Formula	Symmetry	Case	Method	Nearest-neighbour Mn–N distance, charge state 0 [Å]	Mn off-site displacement, q = 0 [Å]	Nearest-neighbour Mn–N distance, charge state -1 [Å]	Mn off-site displacement, q = -1 [Å]	Nearest-neighbour Mn–N distance, charge state -2 [Å]	Mn off-site displacement, q = -2 [Å]
Si2CN4	Aea2, no. 41	Mn dopant on a Si site (Mn_{Si})	DD-RSH-CAM	1.87	0.33	1.90	0.20	2.03	0.32